Computed values

| crystal | space group | case | method | result |
|---|---|---|---|---|
| InSc3Zn2 | #123 | (101) surface plane, 9.5 Å thick film | LDA (VWN) | average DOS within approximately ±0.2 eV of the Fermi level 1.120 states/eV per atom |
| Ni2O7PV | #8 | - | hybrid DFT (HSE06) | computed largest gap near E_F 3.780 eV; computed E_LUMO − E_HOMO 3.780 eV; largest atomic spin magnetic moment 1.762 μ_B |